First-principles data

crystal & symmetry & method & magnetic moment [μB/atom] \\
\hline
MgNb$_{2}$V$_{2}$O$_{8}$ & C2 & r²SCAN+U & 0.00 \\
MgCoGa$_{2}$ & P2$_{1}$/c & r²SCAN & 0.00 \\
Cs$_{2}$NiU$_{3}$O$_{12}$ & R$\bar{3}$m & r²SCAN+U & 0.00 \\
Y$_{3}$Co$_{8}$Ni & R$\bar{3}$m & r²SCAN & 0.93 \\
Rb$_{2}$ScNpTe$_{4}$ & P2/m & r²SCAN+rVV10 & 0.00 \\
Ba$_{7}$Mn(BO$_{3}$)$_{6}$ & R$\bar{3}$ & r²SCAN+U & 0.09 \\
KMnClF$_{2}$ & P4/mmm & r²SCAN+U & 0.00 \\
Cr$_{2}$Pt$_{5}$Al & Pbam & r²SCAN & 0.89 \\
V$_{6}$O$_{7}$F$_{5}$ & Pm & r²SCAN+U & 0.61 \\
Zr$_{6}$Pd$_{5}$Zn & P$\bar{1}$ & r²SCAN & 0.00 \\
Mn2Co4GaSn & R-3m & r²SCAN & 1.22 \\
YSc & P-3m1 & r²SCAN & 0.67 \\
CsNiAsO4 & R-3 & r²SCAN+U & 0.00 \\
CsHgF$_{4}$ & C2/c & r²SCAN & 0.00 \\
FeSi$_{64}$ & P$\bar{4}$3m & r²SCAN & 0.00 \\
NaSn$_{2}$VCl$_{8}$ & P2/m & r²SCAN+U+rVV10 & 0.00 \\